DFT results

With Meep, on r2SCAN with the gap of HSE06, we obtain for Ni4TiHf3Ge4 in #215 a TM transmittance of the wire-grid polarizer at 365 nm of 58 %.